lanthanum hexaboride (space group Pm-3m), (110)-oriented surface, 8.8 Å thick / DFT (PBE) / E_vac − EF: 4.98 eV [measured: work function 2.5 eV (single crystal, (110) face, 298 K, clean, photoelectron spectroscopy)]